Calculated properties

[PET-OMAD-S (machine-learned potential)] Ru5Rh4Pt (Pm), neutral Ru-on-Rh antisite (next to 2 Pt, 4 Rh and 6 Ru), 40-atom cell, from the pure elements: formation energy = 0.0 eV
[DFT-PBEsol] Ba3In3Ga2 (P6_3/mmc), neutral Ba-site vacancy (V_Ba) (18-fold site), 32-atom cell, from the pure elements: formation energy = 2.0 eV